DFT results

NO adsorption on hydroxylated hexagonal La2O3(0001), OH coverage 10.0 nm⁻², coverage 0.83 per nm², intact by r2SCAN+rVV10 (remark: one of several forms of this termination; the surface is metastable, as it has a lower form) -> shortest bond length between an N atom of the adsorbate and an La atom of the surface 2.88 Å, largest N-O bond length change, adsorbed minus free molecule 0.009 Å